## gaseous WO(NH2)2⁺, doublet, cation of: diamidooxotungsten
ωB97X-D3(BJ) results
W–O interatomic distance: 1.662 Å
center–ligand internuclear distance R(W–N): 1.899 Å
θ(N–W–N): 129 degrees
θ_N-W-O: 116 degrees

## amorphous SiO₂ surface with an OH density of 4.1 nm⁻², reaction Ru(tmm)(CO)3 → Ru(tmm)(CO)2* + CO (Ru(tmm)(CO)3 = tricarbonyl(trimethylenemethane)ruthenium) at a full inhibitor layer of trimethoxy(phenyl)silane (bound by SiPh(OMe)3 + H* → SiC8H11O2* + CH4O; 2.1 per nm²), less one molecule per cell,, 1.45 nm² supercell
r2SCAN+rVV10 results
remark: an unconfirmed saddle; one patch of a glass that a learned potential made; the reference layer relaxed to a lower form; the slab has a lower form
reacting Ru-O distance at the transition state: 2.73 Å
reacting Ru-C distance at the transition state: 2.81 Å

## star-C4 adsorbed on Al-terminated θ-CuAl2(001), star-C4: three bare carbon atoms around a fourth
rev-vdW-DF2 results
remark: the surface itself rearranges
minimum bond length from adsorbed-species carbon to surface aluminum: 1.93 Å
minimum bond length from adsorbed-species carbon to surface copper: 2.12 Å
d_max(C-C) within the adsorbate: 1.50 Å

## free pair of neutral sulfur and silver atoms, zero of energy at infinitely separated atoms, lowest electronic state obtained
scalar-relativistic CCSD(T) results
remark: not checked against measurements
energy relative to the separated atoms at R = 2 Å: -1.499 eV
energy relative to the separated atoms at R = 2.2 Å: -2.087 eV

## reaction Rh(Cp)* → Rh* + (Cp)* on Si-terminated MnP-type RhSi(011) (axes b < a < c)
RPBE//rev-vdW-DF2 results
remark: DFT didn't follow the whole path
reaction barrier measured from the adsorbed reactant: 2.06 eV

## Cu(111) surface carrying 18.2 adsorbed fluorine atoms per nm², with no termination before adsorption, reaction 1/2 F2(g) → F(surface), 0.66 nm² surface cell
r2SCAN+rVV10 results
remark: this method missed its lab check; a rebuilt layer, which a real surface needn't reach
ΔEr averaged over coverage from 0 to this value: -2.89 eV
interval-averaged reaction energy (coverage from 13.7/nm² to the current coverage): -2.62 eV

## gas-phase reaction MoO2(Me-amd)2 + NH3 → MoO2(NH2)(Me-amd) + HMe-amd, Me-amd: N,N'-dimethylacetamidinato
r2SCAN-D4//PBE0-D3(BJ) results
remark: not checked against measurements
heat of reaction at 298 K (ΔH, negative if exothermic): 42.0 kJ/mol

## ion-pair dissociation of gaseous LaBr into La⁺ and Br⁻ by electron impact
ωB97M-V//ωB97X-D3(BJ) results
remark: not checked against measurements; a ground state's spin is unsure; spin-contaminated; an atom's spin-orbit lowering may be too small
thermochemical threshold at 0 K: 6.64 eV

## clean Ru(0001), reaction [C4H9S]* + AlMe2(OiPr) → Me* + [C4H9S]AlMe(OiPr) (AlMe2(OiPr) = isopropoxodimethylaluminium) at a full inhibitor layer of butanethiol (bound by BuSH → C4H9S* + ½ H2; 5.7 per nm²), 1.57 nm² periodic slab, gas held at 10 Pa
transition-state theory on rev-vdW-DF2//r2SCAN+rVV10 results
remark: not checked against measurements; from a constrained structure, not a true saddle; with estimated vibrations
log10 of the net turnover frequency in s⁻¹ at 150 °C, neglecting competing reactions: -27.3
log10 of the net turnover frequency in s⁻¹ at 250 °C, neglecting competing reactions: -22.6
log10 of the net turnover frequency in s⁻¹ at 350 °C, neglecting competing reactions: -19.3

## freestanding (101̄0)-oriented film of wurtzite AlN (P63mc, 2 cation layers thick), unpassivated
HSE06 on r2SCAN+rVV10 geometries results
remark: not checked against measurements; it may have no barrier to the lower form; only metastable; the k-mesh can miss a band edge
E_vac − E_VBM averaged over both surfaces: 6.40 eV
Eea averaged over the two sides: 2.62 eV
calculated energy gap (counting any surface states): 3.77 eV

## gaseous i-C4H10, name: isobutane
binary-encounter-Bethe (BEB) theory on Hartree-Fock orbitals with an ωB97M-V threshold results
total electron-impact ionization cross section at the peak: 11.1 Å²

## amorphous TiO₂ surface with an OH density of 4.1 nm⁻², tricarbonyl(trimethylenemethane)ruthenium adsorbed on a full inhibitor layer of acetic acid (bound by AcOH + OH* → C2H3O2* + H2O; 4.1 per nm²), 1.46 nm² supercell
transition-state theory on rev-vdW-DF2//r2SCAN+rVV10 results
remark: not checked against measurements; one patch of a glass that a learned potential made; with estimated vibrations
Arrhenius E_des for intact molecular desorption at 250 °C: 0.57 eV
log10 of the rate coefficient for molecular desorption in s⁻¹ at 150 °C: 10.8
log10 of the rate coefficient for molecular desorption in s⁻¹ at 250 °C: 12.1
log10 of the rate coefficient for molecular desorption in s⁻¹ at 350 °C: 12.9